Calculated properties

Compound; System; Method; Remark; Center of gravity of the zirconium d level in the conduction band referenced to the valence band maximum [eV]; Conduction-band Zr d-level bottom (VBM set to zero) [eV]; top of the Zr-derived d level resonant in the conduction band, referenced to E_v [eV]; Zr d-level occupancy (level in the CB) [%]; Degree of localisation on Zr of the Zr d level in the conduction band [%]
α-phase Ga₂O₃ (space group R-3c) with 3.12% of the Ga atoms replaced by Zr (1.3×10²¹ cm⁻³); periodic charge-neutral doping, pristine r2SCAN lattice constants, SOC not included; LAK on r2SCAN geometries; not checked against measurements; 5.67; 5.60; 5.77; 0.0; 72